Simulation summary

Within PBE, ScVSi2S2 in P4mm is found to have a near-Fermi-level density of states (DOS, window half-width ≈ 0.2 eV) of 0.477 states/eV per atom.
Within SevenNet-l3i5 (machine-learned potential), Ga2AlP3 in P3m1 is found to have a bulk modulus B_0 of 78 GPa.
Within PBE+U, Rb5Fe2VO6 in I-42d is found to have an a-axis lattice constant of 8.858 Å and a c lattice constant of 15.04 Å.
A 2D form of tin monoxide was studied in MS2, where its E_vac − E_VBM equals 5.79 eV.